First-principles data

Tl₄CuSe₃ (space group R3m, No. 160) by DFT (PBEsol) => net spin moment 0.00 μ_B/atom
BaZn₃V₂O₈(OH)₂ (space group R-3m, No. 166) by r2SCAN meta-GGA => net spin moment 0.00 μ_B/atom
CdAlSbTe (space group Pmn2₁, No. 31) by r2SCAN meta-GGA => net spin moment 0.00 μ_B/atom
PaGe (space group Fm-3m, No. 225) by phonons alone in PBEsol, at 300 K => electron mean free path at 300 K 8.7 nm
PbHfO3 (space group Ima2) by r2SCAN, averaged at 300 K => average effective mass of holes 0.86 m₀
ScTi₂N₃ (space group P6₃/mmc, No. 194) by r2SCAN meta-GGA => formation enthalpy -1.95 eV atom⁻¹
Y₃Sn₂Ge₃ (space group Cmcm, No. 63), wavelength: 633, thickness: 10 by r2SCAN+rVV10, from the optical spectrum => ħω_p (Drude) 3.76 eV
alpha-NaFeO2-type SrHfN₂ by r2SCAN meta-GGA => high-frequency dielectric constant 8.62
SmInO₃ (space group P6₃cm, No. 185) by r2SCAN meta-GGA => mean atomic volume 14.7 Å^3/atom
V3Te4 (space group C2/m), no spin by r2SCAN+rVV10 => calculated density 7.38 g/cc, cohesive energy per atom 3.87 eV atom⁻¹, density of states at the Fermi energy 0.783 per eV per atom
RaCd₂As₂ (space group P-3m1, No. 164) by HSE06 hybrid DFT => calculated Eg^dir 0.51 eV
Ir₂AlGe₂ (space group P-3m1, No. 164) by r2SCAN meta-GGA => mean atomic volume 15.8 Å^3/atom
Cd3Se2Br2 (space group P-4m2) by r2SCAN+rVV10, averaged at 300 K => average effective mass of holes 1.01 m₀
Si2O(PO4)2 (space group C2/m) by r2SCAN meta-GGA (remark: without LO-TO splitting) => ω_max(Γ) 1283 cm⁻¹
K₂Cu₇Te₆ (space group R32, No. 155) by r2SCAN+rVV10 => formation enthalpy -0.30 eV atom⁻¹
NaBaCeSbO6 (space group F-43m) by HSE06 hybrid DFT => calculated energy gap 3.95 eV